Simulation summary

Sn7C3Ge4 (R3m, #160)
functional: vdW-DF-C09
formation energy per atom: 0.58 eV atom⁻¹

ScAuP (P-62m)
functional: PET-OMat-S (machine-learned potential)
formation energy per atom: -0.79 eV atom⁻¹

CaHgZn2S4 (P3m1, #156)
functional: PBE
formation energy per atom: -0.84 eV atom⁻¹

Hf3Zr2C4N (R3m)
functional: LAK
remark: doubtful: it includes the strain energy of another functional's geometry
formation energy per atom: -1.23 eV atom⁻¹

Fe2Co3MnNi2 (Pmmm, #47)
functional: PBEsol
formation energy per atom: 0.03 eV atom⁻¹

Ni4Si2P (Pnma)
functional: PBE
formation energy per atom: -0.38 eV atom⁻¹

AuCu3Sn4 (C2/m, #12)
functional: PBEsol
formation energy per atom: -0.11 eV atom⁻¹

Co2Ni2PtSi3 (Pm, #6)
functional: r2SCAN
remark: doubtful: it includes the strain energy of another functional's geometry
formation energy per atom: -0.25 eV atom⁻¹

MnNbS4 (P-6m2, #187)
functional: PBE+D3(BJ)
remark: not the ground state
formation energy per atom: -0.86 eV atom⁻¹

Pt2Ru2GeSi3 (Pm)
functional: SCAN
remark: doubtful: it includes the strain energy of another functional's geometry
formation energy per atom: -0.69 eV atom⁻¹

Mn3CoNi4 (Cmmm)
functional: LDA
remark: doubtful: it includes the strain energy of another functional's geometry
formation energy per atom: 0.22 eV atom⁻¹

WSi2C3 (P3m1)
functional: PBE
formation energy per atom: 0.06 eV atom⁻¹

Be3ZnS2Se2 (I4/mmm, #139)
functional: PBE
formation energy per atom: -0.31 eV atom⁻¹

LiScN2I2 (P21/c, #14)
functional: PET-OMat-S (machine-learned potential)
formation energy per atom: -0.80 eV atom⁻¹

WGeSi (I4mm, #107)
functional: PBE
formation energy per atom: -0.10 eV atom⁻¹

Ru2PtAgAl (I4mm, #107)
functional: SevenNet-l3i5 (machine-learned potential)
formation energy per atom: -0.08 eV atom⁻¹

LaBiAl2O6 (R32)
functional: PBEsol
formation energy per atom: -2.78 eV atom⁻¹

MgAl3B8 (Fmmm, #69)
functional: optB88-vdW
remark: doubtful: it includes the strain energy of another functional's geometry
formation energy per atom: -0.11 eV atom⁻¹

SnGeS2 (R-3m, #166)
functional: r2SCAN
formation energy per atom: -0.27 eV atom⁻¹

Re2S2SeTe (P3m1)
functional: PET-OMAD-S (machine-learned potential)
remark: doubtful: it includes the strain energy of another functional's geometry
formation energy per atom: -0.13 eV atom⁻¹

PdCo2Si6 (P-3m1, #164)
functional: MACE-MPA-0 (machine-learned potential)
formation energy per atom: -0.39 eV atom⁻¹

Ag3Zn3Si2 (Pmm2, #25)
functional: PBEsol
remark: doubtful: it includes the strain energy of another functional's geometry
formation energy per atom: 0.15 eV atom⁻¹

BaCaRu2O6 (Imm2, #44)
functional: PBE
formation energy per atom: -1.75 eV atom⁻¹

copper pyrovanadate (Cu2V2O7) (C2/m, #12)
functional: rSCAN
remark: doubtful: it includes the strain energy of another functional's geometry
formation energy per atom: -1.86 eV atom⁻¹